Calculated properties

hexagonal lanthana (space group P-3m1) by GGA-PBEsol → cell length a 3.910 Å, lattice parameter c 6.044 Å; vs expt.: a = 3.937, c = 6.13 Å (hexagonal)
Sc8Al7Au (space group Fd-3m), distant pair by GGA-PBE (remark: doubtful) → defect–defect interaction energy (negative if attractive) 0.094 eV
Co2FeAl (space group P4/mmm) by EAM (force field) (remark: without LO-TO splitting) → maximum zone-center phonon frequency (no LO-TO splitting) 320 cm^-1
MgGeP2 (space group I-42d), (110) surface, 6.1 Å film by HSE06@PBE → calculated minimum direct band gap 1.270 eV; vs expt.: bulk MgGeP2 (sphalerite, F-43m): band gap = 2.0 eV
bismuth oxytelluride (space group I4/mmm), (101) facet, slab thickness = 3.8 Å by GGA-PBE (remark: doubtful: it includes the strain energy of another functional's geometry) → E_surf 0.3 J/m^2
titanium disilicide, (001)-oriented slab, roughly 7 Å in thickness, outermost Si sites occupied by Al by GGA-PBEsol → work function 4.5 eV
Au2ZnSnTe4 (space group I-42m), In substituting for Sn, 1 in 4 by PET-MAD-S 1.6 (machine-learned potential) → substitution energy -0.7 eV
InGaAlP3 (space group P3m1), neutral Ga-on-P antisite (next to 1 Al and 3 Ga), 24-atom cell, from the pure elements by r²SCAN+rVV10 (remark: doubtful: it includes the strain energy of another functional's geometry) → formation energy E_f 2.6 eV
ordered Hf0.5Zr0.5 (space group R-3m), (10-10) facet, slab thickness = 4.6 Å by GGA-PBE → average nearest-neighbor distance 2.982 Å, distance between the top and bottom atomic planes of the slab 2.798 Å, minimum atomic pair distance r_min 2.942 Å
beta1-NiZn (space group P4/mmm), (110) surface, 9.4 Å film by r²SCAN → work function 4.5 eV
Ti2PdNiSi2 (space group Pmc2_1) by MACE-MPA-0 (machine-learned potential) → bulk modulus 158 GPa
SnSTe (space group P3m1), nanosheet, 5 monolayers by rev-vdW-DF2 (remark: doubtful) → work function 5.8 eV